Simulation summary

When an added Zn atom in a-SiOCN (11% H) (average of the lowest-energy sites of the cells) is calculated with r2SCAN (remark: not checked against measurements; the glass is a bond-switching model), the transition level above valence band (+2/0) is 0.97 eV.
When a vacancy of Al next to a vacancy of N in wurtzite AlN in P63mc (net spin 0 μB at charge +2 and 1 μB at charge +1) is calculated with HSE06 (remark: the spin is unsure; may be a broken-symmetry spin state), the transition level above valence band (+2/+1) is 1.19 eV and the transition level below conduction band (+2/+1) is 4.41 eV.
When a complex of a silicon-on-aluminum substitution and a zirconium-on-aluminum substitution in corundum (alumina) (lowest-energy configuration for each charge state) is calculated with HSE06 (remark: the pair may not be bound; its two charges lie on unlike sites or axes; not checked against measurements), the transition level above valence band (+2/0) is 5.43 eV, the pressure coefficient of the transition level's height above the valence band (+2/0) is 26 meV/GPa and the pressure coefficient of the transition level's depth below the conduction band (+2/0) is 25 meV/GPa.
We ran r2SCAN+rVV10 with HSE06 band edges on interstitial F in Al4Sb3As in P-43m (an ordered alloy) (remark: a lower state may be missing; spin-orbit coupling matters here, and is left out) and found that its transition level above valence band (+1/-1) is 0.19 eV and its transition level below conduction band (+1/-1) is 1.23 eV.
We ran DD-RSH-CAM on a bismuth-on-cerium substitution in cubic ceria (remark: spin-orbit coupling matters here, and is left out; r2SCAN misplaces the host's 4f levels; a charge may not be stable; this method missed its lab check) and found that its transition level above valence band (+1/0) is 1.64 eV, its transition level below conduction band (+1/0) is 3.49 eV, its transition level above valence band (0/-1) is 1.71 eV and its transition level below conduction band (0/-1) is 3.42 eV.
When a complex of an arsenic-on-gallium antisite defect and a carbon-on-arsenic substitution in zinc-blende gallium arsenide in No. 216 (lowest-energy configuration for each charge state) is calculated with r2SCAN, the transition level above valence band (+1/0) is 0.42 eV, the pressure coefficient of the transition level's height above the valence band (+1/0) is 20 meV/GPa and the pressure coefficient of the transition level's depth below the conduction band (+1/0) is 91 meV/GPa.
When O_i in a-In-Ga-Zn-O (In:Ga:Zn = 1:4:1) (site whose q = 0 optimized structure is a peroxide, cation distances 1.94 Å (Ga) and 2.22 Å (In) for one O, 1.93 and 2.27 Å (both Ga) for the other) is calculated with HSE06 (remark: a learned potential made the glass; not checked against measurements, and a related check on crystals missed; one site in one model), the transition level above valence band (0/-2) is 1.41 eV.
We ran HSE06 + a hydrogenic model with r2SCAN's band mass on Cu on Sb's site in BiSbTe3 in P2/m (an ordered alloy) (remark: an unsure finite-size correction; spin-orbit coupling matters here, and is left out; less sure for a partly filled d or f shell; this method missed its lab check) and found that its transition level above valence band (0/-1) is 0.00 eV, its transition level below conduction band (0/-1) is 0.63 eV, its transition level above valence band (-1/-2) is 0.00 eV and its transition level below conduction band (-1/-2) is 0.63 eV.